Computed values

Cu2InAlSe4 (space group I-4), (121) surface
functional: r²SCAN
remark: may be polar
surface energy σ: 0.57 J m-2

monoclinic Cu16Hg7IrSi8Te24S8 (space group #8), (0 0 1) facet
functional: r²SCAN+rVV10
surface energy σ: 0.46 J m-2

orthorhombic La3HgO2 (space group #71), (0 1 3) facet
functional: r²SCAN
surface energy σ: 0.85 J m-2

orthorhombic La2AgN (space group #63), (0 1 0) facet
functional: r²SCAN
surface energy σ: 0.85 J m-2

tetragonal Na2SnBi (space group #123), (1 1 1) facet
functional: r²SCAN+rVV10
surface energy σ: 0.44 J m-2

rhombohedral Hf2V3Co (space group #166), (01-12) facet, spin-unpolarized
functional: r²SCAN
surface energy σ: 2.73 J m-2

orthorhombic K2Au3 (space group #71), (1 1 2) facet
functional: r²SCAN
surface energy σ: 0.39 J m-2

Al2Ti5N3 (space group R-3m), (01-12) surface
functional: r²SCAN
surface energy σ: 1.81 J m-2

tetragonal PbZr2O2 (space group #139), (1 0 5) facet
functional: r²SCAN
surface energy σ: 1.02 J m-2

CaY (space group R-3m), (0001) surface
functional: r²SCAN
surface energy σ: 0.56 J m-2

ZrOTe (space group P4/nmm), (001) surface
functional: r²SCAN+D4
surface energy σ: 0.13 J m-2

orthorhombic Sc2SnO5 (space group #63), (1 1 0) facet
functional: r²SCAN
surface energy σ: 0.97 J m-2

tetragonal TaW4 (space group #87), (1 2 1) facet
functional: r²SCAN
surface energy σ: 3.40 J m-2

A15 Nb3Bi, (2 1 0) facet
functional: r²SCAN
surface energy σ: 1.91 J m-2

InAl7N8 (space group Cm), (023) surface
functional: r²SCAN
surface energy σ: 2.24 J m-2

trigonal Li2Ni3Zn4 (space group #164), (10-13) facet, spin-unpolarized
functional: r²SCAN
surface energy σ: 1.28 J m-2